Calculated properties

With r²SCAN, we obtain for an O atom (bonded to 1 Ga and 2 Zn; to 2 Ga and 2 Zn without the defect; 3.25 Å from the defect) at an O vacancy (charge 0; the missing O was bonded to 1 In, 1 Ga and 1 Zn; nearest metals Zn at 1.3 Å, Ga at 2.0 Å, In at 2.4 Å, Ga at 3.2 Å and Ga at 3.5 Å) in amorphous InGaZnO4 quenched at 270 K/ps (remark: such values missed their lab check; a learned potential made the glass) a quadrupole coupling C_Q of ¹⁷O of 4.99 MHz and a field-gradient asymmetry η of 0.72.